Simulation summary

- dissociation of adsorbed Al(CH3)ClF into adsorbed Al(CH3)F and Cl on the Al/Ru-terminated RuAl(110) surface: rev-vdW-DF2 (remark: this method puts whole depositions too far uphill) reaction energy for separately adsorbed reactants and products 0.01 eV
- polar orthorhombic HfO2 with Sn substituting for 6.25% of the cations, on a (001) polar-phase template at +2% epitaxial strain, in its own energetically favored orientation, one Hf30Sn2O64 quasirandom configuration: HSE06 on r²SCAN+rVV10 geometries (remark: not checked against measurements) energy difference from the polar Pca2_1 film, E − E_film(Pca2_1) -10.9 meV per formula unit
- zinc-blende GaP (F-43m), Te on P's site next to a vacancy of Ga, charge -2, atom: P with 3 Ga at 2.31 to 2.32 Å, 2.2 Å from the defect: r2SCAN ground-state q_Bader(P) -0.70 e, Δq_Bader(P) relative to the pristine bulk 0.10 e
- aqueous cleavage of the Si-Si bond of SiF3-SiH2PH2 (a cluster model of phosphorus-doped silicon) by water, neat H₂O, associative path, 3 added explicit H₂O: ωB97M-V/SMD//B3LYP-D4 (remark: this method missed its lab check) gas-phase electronic contribution to the activation free energy at 25 °C 76.6 kJ mol⁻¹, ΔΔG‡_solv (continuum model, 25 °C) -30.2 kJ mol⁻¹, contribution of the zero-point energy change to the free energy of activation at 25 °C 0.0 kJ mol⁻¹, thermal enthalpy part of the Gibbs energy barrier at 25 °C -0.1 kJ mol⁻¹, entropic component of the activation free energy (−TΔS, 25 °C) 44.1 kJ mol⁻¹
- interstitial H in amorphous Sn-Zn oxide (Sn:Zn = 1:1), 155-atom sample no. 1, Fermi level at the conduction band minimum, against ½H2: DD-PBE0 (remark: a learned potential made the glass; not checked against measurements; includes a lasting rearrangement of the glass) lowest formation energy over all sites for a hydroxyl next to two trapped electrons at charge -1 -0.71 eV
- Ge vacancy near the interface in a HfO2/SiO2/Si0.75Ge0.25(001) stack, Si0.75Ge0.25 strained to Si, interface 4 (SiO2 at the lower (001) face of Si0.75Ge0.25), 3.1 Å into Si0.75Ge0.25, bonded to 2 Ge + 2 Si: HSE06 (remark: one site in one model; one charge is only metastable; not converged with the cell's size; this method missed its lab check) ε(+2/+1) − E_VBM, Si0.75Ge0.25 -0.21 eV, trap depth below the Si0.75Ge0.25 conduction band edge, +2/+1 transition 1.12 eV, (+2/+1) charge transition level above the VBM of amorphous HfO2 3.29 eV, depth of the (+2/+1) defect level below the conduction band edge of amorphous HfO2 2.27 eV, (+2/+1) charge transition level above the VBM of amorphous SiO2 3.86 eV, depth of the (+2/+1) defect level below the conduction band edge of amorphous SiO2 3.62 eV
- atomic Si adsorbed on Rh(100): rev-vdW-DF2 (remark: this method missed its lab check) ΔE_form (ref. SiH4(g) and H2(g)) -2.27 eV
- m-WO3(001), initially bare, θ(HF) = 2.8 nm⁻², reaction HF(g) → HF(surface, split or whole), 1.08 nm² surface cell: rev-vdW-DF2//r²SCAN+rVV10 (remark: not checked against measurements) average ΔE of reaction over the coverage range from zero to the present coverage -0.84 eV, coverage-averaged reaction energy, 1.8 nm⁻² → this coverage -0.78 eV
- interstitial hydrogen near the interface between amorphous HfO2 and monolayer WSe2, on the a-HfO2 side, 4.0 Å from interface 1, bonds: 1 O at charge +1, 2 Hf at charge -1: HSE06+D3(BJ) (remark: one site in one model) total spin moment in charge state -1 0.00 μ_B, shortest bond length of the H atom, to Hf, charge state -1 2.011 angstrom, Q(H) from IAO analysis, charge state -1 -0.28 e
- non-crystalline SiO2 with 4.1 F atoms per square nanometre, ligand transfer F* + Al(C2H5)3 → C2H5* + AlF(C2H5)2, which hands C2H5 to a top Si atom (originally bonded to 3 O and 1 F), 1.45 nm² surface cell: ωB97M-V//r²SCAN+rVV10 with a CCSD(T) cluster correction (remark: r2SCAN+rVV10 missed its lab check on barriers; a higher saddle may lie on the way; a more strongly bound state lies off this path; one patch of a glass that a learned potential made; the surface is metastable, as it has a lower form) overall energy barrier, desorption included (largest energy rise from any state to any later state) 1.08 eV
- gallium nitride (GaN), point defect P_i, neutral defect, S = 1/2, directionally averaged: HSE06 (partly with r²SCAN force constants) + T-matrix and Boltzmann transport (remark: the same calculation in r2SCAN missed its lab check; leaves out scattering by the defect's spin or reorientation; from a small supercell, whose images affect the defect strongly) κ_L at room temperature with 1 × 10¹⁷ defects/cm³ 238 W/m·K, lattice component of the thermal conductivity at room temperature with 1 × 10¹⁸ defects per cm³ 233 W/m·K, phonon thermal conductivity at room temperature and a defect density of 1 × 10¹⁹ cm⁻³ 195 W/m·K, k_ph (300 K, defect conc. 1e20 cm⁻³) 102 W/m·K, κ_L at room temperature with 1 × 10²¹ defects/cm³ 36.4 W/m·K
- clean α-Al2O3(1-102) surface, surface Al atom (bonded to 5 O, and to F of the adsorbate; level with the adsorbate-free surface's top heavy atom) beside reacted HF (split into F (on Al) and H (on O)), coverage 0.82 × 10¹⁴ cm⁻²: HSE06 ΔSCF on r²SCAN+rVV10 geometries (remark: its lab check passed, but had no case like this; its calibration, in a metal, may not carry over; other products may be lower) E_B(Al 2p3/2) (adsorbate-free surface E_vac = 0, calibrated to one experimental line) 79.13 eV
- amorphous In-Ga-Zn oxide (In:Ga:Zn = 1:2:1), O atom (bonded to 1 In, 2 Ga and 1 Zn; 3.62 Å from the defect) at interstitial H (charge -1; as a hydroxyl; nearest metals Ga at 2.5 Å, Ga at 2.5 Å, Ga at 2.8 Å, In at 2.8 Å and In at 3.0 Å): r2SCAN (remark: not checked against measurements; a learned potential made the glass; it may ionize in a larger cell; metals trap two of the electrons, and in HSE06 such forms are almost never as stable as charge +1; includes a lasting rearrangement of the glass; without the cell's charged background, about 0.2 eV higher per unit of positive charge; with the core hole its sign may differ) initial-state O 1s binding energy relative to the average for oxygen in the defect-free film 0.28 eV, change in the atom's initial-state O 1s binding energy on introducing the defect -0.09 eV
- pristine (010) facet of Pnma NiSi (smallest lattice constant b), C atom (bonded to O and Co, and to Ni of the surface) of intact adsorbed CoCp(CO)2, coverage 0.89 × 10¹⁴ cm⁻²: r²SCAN on r²SCAN+rVV10 geometries (remark: the thin slab distorts; the surface is metastable, as it has a lower form; partly dissociated, with a bond stretched by over 18%) final-state partial charge on C from Bader analysis, including the charge of the core hole 0.20 e
- β-phase ZrF4(100) with a single added ZrF4 unit, reaction Zr(tfac)2* + F* + Htfac(g) → Zr(tfac)3* + HF(g) (tfac = trifluoroacetylacetonate) at the added Zr atom (originally bonded to 6 F), 1.54 nm² surface cell: ωB97M-V//r²SCAN+rVV10 (remark: not checked against measurements; crowded by its periodic images) energy of reaction for ligand uptake -0.25 eV
- hafnium carbide (HfC) (Fm-3m, cubic), interstitial Ta diffusion: PBEsol on r²SCAN geometries (remark: not checked against measurements) migration energy for three-dimensional diffusion 1.55 eV, solution energy at the highest saddle point, relative to bulk Ta 11.53 eV